Calculated properties

crystal, symmetry, case, functional, remark, formation energy with Fermi level at valence band top (charge +2) [eV], formation energy with Fermi level at valence band top (charge +1) [eV], formation energy with Fermi level at valence band top (charge 0) [eV], formation energy with Fermi level at valence band top (charge -1) [eV], formation energy with Fermi level at valence band top (charge -2) [eV], formation energy with Fermi level in mid gap [eV]
4H-SiC, P63mc, "Sr on Si's site, on the 2a site with 4 C neighbours at a mean 1.88 Å, in the growth that favours it most, with chemical potentials relative to the elements of -0.48 eV for Sr and -0.58 eV for Si", r2SCAN with HSE06 band edges, not converged with the cell's size; not checked against measurements, 5.85, 6.33, 7.32, 8.76, 10.71, 7.19